Simulation summary

We ran DFT-r2SCAN on ScTiAs (space group P4/nmm) and found that its quadrupole coupling size (Ti) is 8.16 MHz, its highest NQR line (Ti) is 1.75 MHz, its field gradient Vzz (As) is 0.69 ×10²¹ V/m², its field gradient's asymmetry (As) is 0.10, its quadrupole coupling size (As) is 5.22 MHz and its highest NQR line (As) is 2.61 MHz. We ran DFT-r2SCAN on ZnNbO3F (space group C2/m, monoclinic) and found that its quadrupole coupling size (Nb) is 38.4 MHz, its highest NQR line (Nb) is 6.39 MHz, its field gradient Vzz (F) is -7.66 ×10²¹ V/m² and its field gradient's asymmetry (F) is 0.05. When Sr3InAlSn2 (space group Imm2, orthorhombic) is calculated with DFT-r2SCAN, the quadrupole coupling size (Al) is 3.09 MHz and the highest NQR line (Al) is 0.912 MHz. We ran DFT-r2SCAN on Cs3AlGe2O7 (space group C2/c, monoclinic) and found that its quadrupole coupling size (Ge) is 42.8 MHz and its highest NQR line (Ge) is 6.96 MHz.